Calculated properties

TlHgCl3 (space group Pnma, orthorhombic), (010) slab, 4.3 Å film
functional: HSE06
remark: doubtful: it includes the strain energy of another functional's geometry
surface energy: 0.06 J m-2

TiPtAu (space group I4mm, tetragonal), (110) slab, 4.7 Å film
functional: HISS+SOC
remark: doubtful: it includes the strain energy of another functional's geometry
surface energy: 1.64 J m-2

AgInSe2 (space group P3m1), (11-20) surface, 6.4 Å film
functional: r²SCAN
surface energy: 0.23 J m-2

CoAgCu4 (space group P4mm), (110) surface, 3.7 Å film
functional: PBEsol
surface energy: 1.68 J m-2

Zr2Ni4ZnAl (space group P-3m1, trigonal), (10-10) slab, 3.5 Å film
functional: r²SCAN
surface energy: 2.51 J m-2

Ba2Al (space group P-62m), (10-10) surface, 7.6 Å film
functional: r²SCAN
surface energy: 0.42 J m-2

V2Ru (space group Cmcm, orthorhombic), (001) slab, 6.3 Å film
functional: r²SCAN
surface energy: 2.98 J m-2

Fe2Hf3Si4 (space group C2/m), (010) surface, 3.9 Å film
functional: PBEsol
surface energy: 2.28 J m-2

Al2GaP2As (space group Imm2), (010) surface, 7.8 Å film
functional: LDA
remark: doubtful: it includes the strain energy of another functional's geometry
surface energy: 0.97 J m-2

ScNiAl (space group P-62m, hexagonal), (10-10) slab, 17.7 Å film
functional: OFR2
remark: doubtful: it includes the strain energy of another functional's geometry
surface energy: 1.92 J m-2

Ta2C (space group P-31m), (10-10) surface, 10.9 Å film
functional: HSE06
remark: doubtful: it includes the strain energy of another functional's geometry
surface energy: 3.60 J m-2

Co4Zn (space group I4/m), (100) surface, 8.3 Å film
functional: HSE06
remark: doubtful: it includes the strain energy of another functional's geometry
surface energy: 1.56 J m-2